compound, method, remark, result
amorphous Hf60Al19Zr16Ti5 oxide, r2SCAN+rVV10, a learned potential made the glass, mass density (ρ) 7.528 g/cc; E-modulus 132 GPa; mean number of nearest neighbours around a cation 5.95; mean bond distance 2.056 Å; ΔE_form -3.60 eV/atom
amorphous Sb27Te73, r2SCAN+rVV10, a learned potential made the glass, mass density (ρ) 5.840 g/cc; E-modulus 20.0 GPa; CN_avg 2.54; mean bond distance 2.889 Å; ΔE_form 0.0359 eV/atom
amorphous Ge₃₇Se₃₄As₂₉, r2SCAN+rVV10, a learned potential made the glass, mass density (ρ) 4.748 g/cc; E-modulus 31.4 GPa; CN_avg 3.02; mean bond distance 2.455 Å; ΔE_form -0.0428 eV/atom
amorphous Ta₂O₅-TiO₂-HfO₂ (molar ratio 63.9:27.9:8.2), r2SCAN+rVV10, a learned potential made the glass, mass density (ρ) 7.071 g/cc; E-modulus 101 GPa; mean number of nearest neighbours around a cation 5.70; mean bond distance 1.965 Å; ΔE_form -3.10 eV/atom
amorphous Si73Sc27 oxynitride with 36% N, a learned potential, -, mass density (ρ) 2.929 g/cc; total atomic number density 80.15 atoms/nm³; mean cation co-ordination number 4.419
amorphous TiO₂-SiO₂-HfO₂-Al₂O₃ (molar ratio 51.8:31.1:13.5:3.6), r2SCAN+rVV10, a learned potential made the glass, mass density (ρ) 3.978 g/cc; E-modulus 92.8 GPa; mean number of nearest neighbours around a cation 4.95; mean bond distance 1.864 Å; ΔE_form -3.21 eV/atom
amorphous Nb₂O₅-Al₂O₃-TiO₂ (molar ratio 68.9:19.8:11.3), r2SCAN+rVV10, a learned potential made the glass, mass density (ρ) 4.146 g/cc; E-modulus 79.2 GPa; mean number of nearest neighbours around a cation 5.33; mean bond distance 1.929 Å; ΔE_form -2.92 eV/atom
amorphous Si₀.₅₈B₀.₄₂O₀.₉₇N₀.₅₅, r2SCAN+rVV10, a learned potential made the glass, mass density (ρ) 2.274 g/cc; E-modulus 87.1 GPa; mean number of nearest neighbours around a cation 3.53; mean bond distance 1.581 Å; ΔE_form -2.04 eV/atom
amorphous S₈₅Sb₉Si₆, a learned potential, -, mass density (ρ) 2.358 g/cc; total atomic number density 35.59 atoms/nm³
amorphous Zr58Ta30Nb12 oxide, r2SCAN+rVV10, a learned potential made the glass, mass density (ρ) 6.207 g/cc; E-modulus 116 GPa; mean number of nearest neighbours around a cation 6.23; mean bond distance 2.072 Å; ΔE_form -3.35 eV/atom
amorphous Te₇₇Sn₁₁Ge₆Sb₆, r2SCAN+rVV10, a learned potential made the glass, mass density (ρ) 5.800 g/cc; E-modulus 23.5 GPa; CN_avg 2.68; mean bond distance 2.876 Å; ΔE_form 0.0189 eV/atom
amorphous SnO₂-Al₂O₃-In₂O₃ (molar ratio 72.6:22.3:5.1), r2SCAN+rVV10, a learned potential made the glass, mass density (ρ) 5.620 g/cc; E-modulus 136 GPa; mean number of nearest neighbours around a cation 5.43; mean bond distance 1.998 Å; ΔE_form -2.20 eV/atom
amorphous HfO₂-La₂O₃-Al₂O₃-TiO₂ (molar ratio 65.5:14.5:6.7:13.3), r2SCAN+rVV10, a learned potential made the glass, mass density (ρ) 7.480 g/cc; E-modulus 115 GPa; mean number of nearest neighbours around a cation 6.20; mean bond distance 2.173 Å; ΔE_form -3.66 eV/atom
amorphous Ge₄₇Te₂₉Se₁₅Sb₉, r2SCAN+rVV10, a learned potential made the glass, mass density (ρ) 5.397 g/cc; E-modulus 34.3 GPa; CN_avg 3.08; mean bond distance 2.635 Å; ΔE_form 0.0233 eV/atom
amorphous Fe₅₀Ni₂₉B₂₁, r2SCAN meta-GGA, a learned potential made the glass, mass density (ρ) 7.684 g/cc; CN_avg 12.1; mean bond distance 2.432 Å; ΔE_form -0.0148 eV/atom
amorphous Si50Al32Y18 oxynitride with 47% N, r2SCAN+rVV10, a learned potential made the glass, mass density (ρ) 3.393 g/cc; E-modulus 154 GPa; mean number of nearest neighbours around a cation 4.51; mean bond distance 1.911 Å; ΔE_form -2.27 eV/atom
amorphous Al₂O₃-MgO-La₂O₃ (molar ratio 63:31.9:5), r2SCAN+rVV10, a learned potential made the glass, mass density (ρ) 3.386 g/cc; E-modulus 143 GPa; mean number of nearest neighbours around a cation 4.73; mean bond distance 1.912 Å; ΔE_form -3.22 eV/atom
amorphous Sn44Si29Zn27 oxide, r2SCAN+rVV10, a learned potential made the glass, mass density (ρ) 5.095 g/cc; E-modulus 101 GPa; mean number of nearest neighbours around a cation 4.91; mean bond distance 1.940 Å; ΔE_form -2.07 eV/atom
amorphous Zr59Ta27Hf14 oxide, r2SCAN+rVV10, a learned potential made the glass, mass density (ρ) 6.872 g/cc; E-modulus 133 GPa; mean number of nearest neighbours around a cation 6.40; mean bond distance 2.096 Å; ΔE_form -3.49 eV/atom
amorphous Co₈₃P₁₇, r2SCAN meta-GGA, a learned potential made the glass, mass density (ρ) 8.268 g/cc; CN_avg 12.2; mean bond distance 2.478 Å; ΔE_form -0.0670 eV/atom
amorphous Zr46La21Lu17Ba16 oxide, r2SCAN+rVV10, a learned potential made the glass, mass density (ρ) 6.106 g/cc; E-modulus 87.5 GPa; mean number of nearest neighbours around a cation 6.37; mean bond distance 2.343 Å; ΔE_form -3.63 eV/atom
amorphous Si₀.₅₁Y₀.₁₉B₀.₁₈Al₀.₁₂O₁.₃₂N₀.₂₉, r2SCAN+rVV10, a learned potential made the glass, mass density (ρ) 3.098 g/cc; E-modulus 97.6 GPa; mean number of nearest neighbours around a cation 4.25; mean bond distance 1.820 Å; ΔE_form -2.73 eV/atom
amorphous Te₅₃Se₃₃Si₁₄, r2SCAN+rVV10, a learned potential made the glass, mass density (ρ) 4.697 g/cc; E-modulus 15.3 GPa; CN_avg 2.37; mean bond distance 2.546 Å; ΔE_form -0.0844 eV/atom
amorphous HfO₂-ZnO (molar ratio 69:31), r2SCAN+rVV10, a learned potential made the glass, mass density (ρ) 8.654 g/cc; E-modulus 128 GPa; mean number of nearest neighbours around a cation 5.81; mean bond distance 2.081 Å; ΔE_form -3.22 eV/atom